First-principles data

formula  symmetry  case  method  remark  result
MgZn5O6  C222  -1.6% biaxial strain in the (010) plane  revTPSS  -  calculated smallest direct gap 0.992 eV
Al3Sc2In2N7  I4/mmm  -  PBEsol  -  volume 10.6 Å³ per atom
VOF  P4₁2₁2  -  LDA  -  net magnetic moment 0.67 μB per atom
CsAlF₄  P4/mmm  -  PET-OMat-S+D3(BJ) (machine-learned potential)  -  highest zone-centre vibration of the computed cell 667.0 cm⁻¹
Sn2BiAsSe2S3  Cm  -  PBEsol  -  mean distance from the As site to its 6 nearest neighbours 2.747 Å
CsIn₃  I4̄m2  ε_[001] = -0.5%, uniaxial  r2SCAN  -  energy relative to the unstrained cell 0.167 meV/atom; uniaxial stress, positive in tension -0.269 GPa
HfMo2S8  P-3m1  -  SCAN  doubtful: it includes the strain energy of another functional's geometry  formation energy -0.58 eV per atom
KBaMo₆S₆  P6̄  -  optPBE-vdW  -  density of states within about 0.4 eV of the Fermi level 0.393 states/eV per atom
Gd₂MnIr₄As₃  P4̄m2  -  MACE-MPA-0 (machine-learned potential)  -  formation energy -0.68 eV per atom
TaZnAl2  I-4m2  -  HSE06  -  longitudinal speed of sound in a polycrystal 5.665 km/s; transverse speed of sound in a polycrystal 3.390 km/s; elastic Debye temperature 446.5 K
CuAg₂Sn₄  C2/m  -  HSE06  -  density of states within about 0.2 eV of the Fermi level 0.332 states/eV per atom
Co3Pt2Pd5  P4/mmm  -  HSE06  -  density of states within about 0.2 eV of the Fermi level 0.337 states/eV per atom; spin polarisation near the Fermi level -33.43 %; largest spin moment on one atom 2.410 μB